{"compound": "the gas-phase reaction Ti(tBu)(NMe2)3 → TiH(NMe2)3 + Me2C=CH2", "method": "ωB97M-V//PBE0-D3(BJ)", "remark": "not checked against measurements", "ΔH_298K for the reaction [kJ/mol]": 89.2, "Gibbs free energy change of the reaction at 298 K and 1 bar [kJ/mol]": 35, "Gibbs free energy change of the reaction at 500 K and 1 bar [kJ/mol]": -3, "Gibbs free energy change of the reaction at 700 K and 1 bar [kJ/mol]": -40}